Computed values

compound & symmetry & case & theory & remark & result \\
\hline
β-gallium sesquioxide & - & Rh-on-Ga substitution, charge +2, spin 1, on the Ga site with 6 O at a mean 2.00 Å, about Cs symmetry, nucleus: O with 3 Ga at 1.93 to 2.18 Å and 1 Rh at 1.94 Å, 1.94 Å from the atom with the most spin & r2SCAN on HSE06 geometries & - & nuclear quadrupole coupling constant of ¹⁷O -4.00 MHz; Voronoi spin population of the atom 0.074 electrons \\
baddeleyite (zirconium(IV) oxide) & - & O interstitial complexed with a Nb-on-Zr substitution, charge -2, spin 1/2, about C1 symmetry, nucleus: O with 2 Zr at 2.03 to 2.13 Å and 1 Nb at 2.06 Å, 2.06 Å from the atom with the most spin & r2SCAN on HSE06 geometries & - & nuclear quadrupole coupling constant of ¹⁷O -1.58 MHz; Voronoi spin population of the atom 0.036 electrons \\
hexagonal germanium(IV) oxide & - & H interstitial defect complexed with a Hf-on-Ge substitution, charge 0, spin 1/2, about C1 symmetry, nucleus: O with 2 Ge at 1.73 to 1.76 Å, 1.76 Å from the atom with the most spin & r2SCAN on HSE06 geometries & this charge is never the stable one & nuclear quadrupole coupling constant of ¹⁷O -7.23 MHz; Voronoi spin population of the atom 0.053 electrons \\
monoclinic hafnium(IV) oxide & P21/c & Ag-on-Hf substitution, charge 0, spin 1/2, about C1 symmetry, nucleus: O with 2 Hf at 2.07 to 2.10 Å and 1 O at 2.36 Å, with the most spin & r2SCAN on HSE06 geometries & - & nuclear quadrupole coupling constant of ¹⁷O -12.0 MHz; Voronoi spin population of the atom 0.719 electrons \\
magnesium monoxide & - & Na-on-Mg substitution, charge 0, spin 1/2, about Cs symmetry, nucleus: O with 6 Mg at 2.08 to 2.12 Å, 2.92 Å from the atom with the most spin & r2SCAN on HSE06 geometries & HSE06, which gave the structure, may spread the hole too far; its structure isn't quite that of the measured centre & nuclear quadrupole coupling constant of ¹⁷O -0.48 MHz; Voronoi spin population of the atom 0.025 electrons \\
ZrSiO4 & I41/amd & vacancy of O next to a vacancy of O, charge -1, spin 1/2, about C2 symmetry, nucleus: O with 1 Si at 1.63 Å and 2 Zr at 2.14 to 2.27 Å, 4.03 Å from the atom with the most spin, mean of 2 alike & HSE06 hybrid DFT & this charge is never the stable one; the sign means little, as η is near 1 & nuclear quadrupole coupling constant of ¹⁷O -2.70 MHz; EFG asymmetry parameter η 0.95 \\
bixbyite In2O3 & Ia-3 & Al on In's site next to Ga on In's site, charge +1, spin 1/2, on the In site with 6 O at a mean 2.18 Å and the In site with 6 O at a mean 2.19 Å, about C1 symmetry, nucleus: O with 1 Al at 1.96 Å and 2 In at 2.22 to 2.35 Å, with the most spin & r2SCAN on HSE06 geometries & - & nuclear quadrupole coupling constant of ¹⁷O -11.1 MHz; Voronoi spin population of the atom 0.715 electrons \\
cubic yttrium sesquioxide & Ia-3 & Sn-on-Y substitution, charge -2, spin 1/2, on the Y site with 6 O at a mean 2.28 Å, about C3 symmetry, nucleus: O with 4 Y at 2.25 to 2.29 Å, 3.83 Å from the atom with the most spin, mean of 3 alike & r2SCAN on HSE06 geometries & this charge is never the stable one & nuclear quadrupole coupling constant of ¹⁷O -0.87 MHz; Voronoi spin population of the atom 0.045 electrons \\
ordered Hf0.5Zr0.5O2 & Pc & N-on-O substitution complexed with a Ga-on-Hf substitution, polar orthorhombic phase, Hf and Zr in alternate (001) planes, charge +3, spin 1/2, on the O site with 1 Hf and 2 Zr at a mean 2.11 Å, about C1 symmetry, nucleus: O with 2 Zr at 2.05 to 2.17 Å and 1 Hf at 2.12 Å, 3.92 Å from the atom with the most spin & r2SCAN on HSE06 geometries & - & nuclear quadrupole coupling constant of ¹⁷O 1.98 MHz; Voronoi spin population of the atom 0.006 electrons \\
hexagonal La2O3 & P-3m1 & Ni on La's site, charge -1, spin 1, about C3v symmetry, nucleus: O with 1 Ni at 2.00 Å and 3 La at 2.33 Å, 2.0 Å from the atom with the most spin & r2SCAN on HSE06 geometries & - & nuclear quadrupole coupling constant of ¹⁷O -3.47 MHz; Voronoi spin population of the atom 0.088 electrons \\
low quartz (silicon(IV) oxide) & - & Cd-on-Si substitution, charge +2, spin 2, about C2 symmetry, nucleus: O with 2 Si at 1.59 to 1.64 Å, 2.48 Å from the atom with the most spin, mean of 2 alike & r2SCAN on HSE06 geometries & a lower, rearranged state exists; the ground state is unsure & nuclear quadrupole coupling constant of ¹⁷O -4.62 MHz; Voronoi spin population of the atom 0.080 electrons \\
rutile titanium(IV) oxide & P42/mnm & Re-on-Ti substitution, charge 0, spin 3/2, about D2h symmetry, nucleus: O with 2 Ti at 1.95 Å and 1 Re at 2.00 Å, 2.0 Å from the atom with the most spin, mean of 4 alike & HSE06 hybrid DFT & the sign means little, as η is near 1 & nuclear quadrupole coupling constant of ¹⁷O 2.75 MHz; EFG asymmetry parameter η 1 \\